Simulation summary

bare RuAl(110), Ru atom (in C10H9Ru; bonded to 8 C, and to 2 Al and 2 Ru of the surface) of reacted RuCp2 (split into C10H9Ru (on Al and Ru) and H (on Ru)), coverage 1.00 per nm² | RPBE ΔSCF on r2SCAN+rVV10 geometries (remark: its lab check passed, but had no case like this; other products may be lower; less sure for a transition metal in a compound) | core-level Ru 3d5/2 binding-energy shift (relative to the substrate's own line) 1.34 eV